Relaxed structures from a DFT study of SiHOC(CF3)(CHC(CF3)(O)) adsorbed on Rh(211)

They can include metastable forms and reference structures, such as a clean host or a free molecule. Learned potentials proposed many of the starting structures, and made any amorphous part.

A slab (C5F6H2O2Rh120Si), relaxed in rev-vdW-DF2 with the first 60 atoms held:
136
Lattice="13.4753 0 0 -2.6951 13.2031 0 0 0 25" pbc="T T F"
Rh 6.738 0 6
Rh -0.27 1.32 6
Rh 6.199 2.641 6
Rh -0.808 3.961 6
Rh 5.66 5.281 6
Rh -1.347 6.601 6
Rh 5.121 7.922 6
Rh -1.887 9.242 6
Rh 4.582 10.562 6
Rh -2.426 11.883 6
Rh 2.156 0.44 6.778
Rh 8.624 1.76 6.778
Rh 1.617 3.081 6.778
Rh 8.085 4.401 6.778
Rh 1.078 5.721 6.778
Rh 7.546 7.042 6.778
Rh 0.539 8.362 6.778
Rh 7.007 9.682 6.778
Rh 0 11.002 6.778
Rh 6.468 12.323 6.778
Rh 11.05 0.88 7.556
Rh 4.043 2.2 7.556
Rh 10.511 3.521 7.556
Rh 3.504 4.841 7.556
Rh 9.972 6.161 7.556
Rh 2.965 7.482 7.556
Rh 9.433 8.802 7.556
Rh 2.426 10.122 7.556
Rh 8.894 11.443 7.556
Rh 1.887 12.763 7.556
Rh 0 0 8.334
Rh 6.468 1.32 8.334
Rh -0.539 2.641 8.334
Rh 5.929 3.961 8.334
Rh -1.078 5.281 8.334
Rh 5.39 6.601 8.334
Rh -1.617 7.922 8.334
Rh 4.851 9.242 8.334
Rh -2.156 10.562 8.334
Rh 4.312 11.883 8.334
Rh 8.894 0.44 9.112
Rh 1.887 1.76 9.112
Rh 8.355 3.081 9.112
Rh 1.347 4.401 9.112
Rh 7.816 5.721 9.112
Rh 0.808 7.042 9.112
Rh 7.277 8.362 9.112
Rh 0.27 9.682 9.112
Rh 6.738 11.002 9.112
Rh -0.269 12.323 9.112
Rh 4.312 0.88 9.89
Rh 10.78 2.2 9.89
Rh 3.773 3.521 9.89
Rh 10.241 4.841 9.89
Rh 3.234 6.161 9.89
Rh 9.702 7.482 9.89
Rh 2.695 8.802 9.89
Rh 9.163 10.122 9.89
Rh 2.156 11.443 9.89
Rh 8.624 12.763 9.89
Rh 12.107 6.59 10.646
Rh 11.57 9.233 10.64
Rh 11.027 11.897 10.617
Rh 13.189 1.314 10.657
Rh 6.175 2.638 10.654
Rh 12.65 3.953 10.656
Rh 5.639 5.278 10.651
Rh 5.101 7.917 10.653
Rh 4.563 10.56 10.659
Rh 4.024 13.199 10.656
Rh 2.13 0.408 11.434
Rh 8.587 1.758 11.401
Rh 1.595 3.052 11.401
Rh 8.056 4.4 11.402
Rh 1.049 5.707 11.391
Rh 7.516 7.035 11.404
Rh 0.505 8.359 11.4
Rh 6.977 9.675 11.404
Rh -0.025 11.001 11.406
Rh 6.443 12.319 11.388
Rh 11.044 0.888 12.181
Rh 4.049 2.173 12.203
Rh 10.51 3.528 12.182
Rh 3.506 4.825 12.177
Rh 9.974 6.174 12.204
Rh 2.965 7.486 12.179
Rh 9.426 8.792 12.186
Rh 2.433 10.136 12.192
Rh 8.882 11.447 12.175
Rh 1.87 12.756 12.191
Rh 11.304 10.599 12.949
Rh 13.471 0 13.022
Rh 6.458 1.321 13.031
Rh -0.534 2.634 13.035
Rh 5.933 3.961 13.03
Rh -1.068 5.271 13.035
Rh 5.399 6.605 13.038
Rh 4.856 9.253 13.032
Rh 4.303 11.9 13.03
Rh -1.583 7.897 13.061
Rh 8.882 0.444 13.694
Rh 1.893 1.738 13.704
Rh 8.343 3.089 13.698
Rh 1.34 4.381 13.692
Rh 7.803 5.73 13.706
Rh 0.824 6.999 13.695
Rh 7.273 8.354 13.712
Rh 0.295 9.626 13.684
Rh 6.694 11.018 13.693
Rh -0.354 12.24 13.901
Rh 10.723 2.195 14.415
Rh 3.724 3.526 14.414
Rh 10.185 4.828 14.446
Rh 3.196 6.133 14.412
Rh 2.676 8.744 14.412
Rh 9.089 10.141 14.422
Rh 8.558 12.765 14.418
Rh 4.283 0.874 14.475
Rh 9.726 7.515 14.534
Rh 2.071 11.407 14.489
Si 11.296 9.376 14.929
H 10.351 6.224 15.525
C -0.54 11.444 15.896
O -1.154 10.134 16.039
C 0.899 11.259 16.29
O 4.424 0.376 16.4
C 1.897 12.269 16.513
F 10.784 12.256 16.594
F 1.657 0.472 16.7
H 1.089 10.295 16.771
C -1.355 12.37 16.824
F 4.219 12.551 16.966
F 3.371 10.58 17.394
C 3.107 11.913 17.387
F -1.154 12.032 18.125
F 2.881 12.285 18.669
